First-principles data

* SSnTe (P3m1): DFT-LDA mean density of states in a window of roughly ±0.4 eV centred on EF 0.350 states/eV per atom
* ruthenium ditelluride, slab cut parallel to the (010) plane, thickness of about 13 Å, with substitution of the outermost Te by S: DFT (PBE) conduction band minimum below the vacuum level 4.73 eV